Computed values

Q: What does r²SCAN give for an O atom (bonded to 1 In and 2 Zn; 2.33 Å from the defect) at an O vacancy holding one H (charge -1; as H on metal; the missing O was bonded to 1 In, 1 Ga and 1 Zn; nearest metals Ga at 1.8 Å, Zn at 2.1 Å, In at 2.6 Å, Zn at 2.7 Å and Zn at 3.3 Å) in a-InGaZnO4 (remark: not checked against measurements; a learned potential made the glass; it may ionize in a larger cell; metals trap two of the electrons, and in HSE06 such forms are almost never as stable as charge +1; includes a lasting rearrangement of the glass; without the cell's charged background, about 0.2 eV higher per unit of positive charge; with the core hole its sign may differ)?
A: The O 1s BE shift (initial state only) vs. mean O BE of the defect-free film is -0.38 eV and the initial-state chemical shift of the O 1s XPS binding energy from the same atom's defect-free value is 0.37 eV.